At the B2GP-PLYP-D3(BJ)//ωB97X-D3(BJ) level, the dissociative attachment process e + OsOF → O⁻ + OsF in the gas phase (remark: not checked against measurements; includes a large, rough spin-orbit shift) shows a thermodynamic threshold energy at 0 K of 4.84 eV. According to PBE0-D3(BJ)//ωB97X-D3(BJ), the gas-phase ion-pair formation e⁻ + Co(CO)3 → Co(CO)2⁻ + CO⁺ + e⁻ (remark: not checked against measurements; a ground state's spin is unsure) has a thermodynamic threshold energy at 0 K of 14.52 eV. According to r²SCAN-D4//ωB97X-D3(BJ), the reaction VO(OH)$_2$(g) + e⁻ → VO(OH)(g) + OH⁻(g) (remark: not checked against measurements) has a thermodynamic threshold energy at 0 K of 3.49 eV. According to PBE0-D3(BJ)//ωB97X-D3(BJ), the gas-phase dissociative electron attachment e⁻ + Ir(chd) → Ir⁻ + chd (chd: 1,3-cyclohexadiene) (remark: not checked against measurements) has a thermodynamic threshold energy at 0 K of 0.95 eV. According to CCSD(T)//ωB97X-D3(BJ), the reaction C$_2$F$_5$CN(g) + e⁻ → CF$_2$CN(g) + CF$_3$⁻(g) (parent molecule: pentafluoropropionitrile) (remark: not checked against measurements) has a thermodynamic threshold energy at 0 K of 2.05 eV. According to ωB97M-V//ωB97X-D3(BJ), the dissociative attachment process e + MgI$_2$ → I⁻ + MgI in the gas phase (remark: not checked against measurements) has a thermodynamic threshold energy at 0 K of 0.44 eV. At the ωB97M-V//ωB97X-D3(BJ) level, the gas-phase ion-pair formation e⁻ + SnMeCl → SnMe⁺ + Cl⁻ + e⁻ (remark: not checked against measurements) shows a thermodynamic threshold energy at 0 K of 7.13 eV. At the ωB97M-V//ωB97X-D3(BJ) level, I⁺ fragment ion production via e⁻ + BClI → BCl + I⁺ + 2e⁻ in the gas phase (remark: not checked against measurements) shows a thermodynamic threshold energy at 0 K of 12.01 eV.